DFT results

amorphous InZnO_x (In/Zn = 1/3), O atom (bonded to 2 In and 1 Zn; to 3 In and 1 Zn without the defect; 2.44 Å from the defect) at an O vacancy holding one H (charge +1; as H on metal; the missing O was bonded to 2 In and 1 Zn; nearest metals Zn at 1.8 Å, In at 2.1 Å, Zn at 2.7 Å, In at 2.7 Å and Zn at 2.9 Å) by r²SCAN (remark: such values missed their lab check; a learned potential made the glass; includes a lasting rearrangement of the glass) => nuclear quadrupole coupling constant C_Q of ¹⁷O 3.75 MHz, asymmetry parameter η of the electric field gradient tensor 0.49
zinc-blende SiGe, rhodium at the silicon position, an ordered alloy, charge +1, atom: Ge with 1 Rh at 2.39 Å and 3 Si at 2.42 Å, 2.4 Å from the defect by HSE06 ΔSCF on r2SCAN geometries (remark: such values missed their lab check; one k-point can split like atoms by about 0.3 eV; less sure, as charge may have moved towards the hole) => change in germanium 2p binding energy from its perfect-crystal value 0.26 eV
SiF$_{3}$-Si(SiH$_{3}$)$_{3}$ + HO$_{2}$⁻ reaction in water (Si–Si bond oxidation, silicon cluster model), 3 additional explicit water molecules, 1 M etchant, stepwise oxidation by LC-ωPBE-D3(BJ)/SMD//B3LYP-D4 (remark: this method missed its lab check) => Gibbs free energy barrier at 25 °C (largest rise from the reactants or any preceding minimum) 53.1 kJ mol⁻¹, common logarithm of the transition-state theory (TST) rate per bond per second in 1 molar etchant at 25 °C 3.5
amorphous phase of In-Ga-Zn-O with 5:1:3 cation stoichiometry, O atom (of a hydroxyl; neighbours In at 2.18 Å (which has 6 O), Zn at 2.20 Å (6 O), In at 2.25 Å (6 O); H at 0.978 Å; 0.98 Å from the defect) at interstitial H (charge +1; as a hydroxyl; nearest metals In at 2.6 Å, Zn at 2.6 Å, In at 2.6 Å, In at 2.6 Å and In at 2.7 Å) by LAK with a full core hole on r2SCAN geometries (remark: such values missed their lab check; a learned potential made the glass) => chemical shift of the O K absorption edge onset vs. the same atom with the defect absent 2.38 eV, O K-edge NEXAFS centroid shift referenced to the same atom without the defect 1.04 eV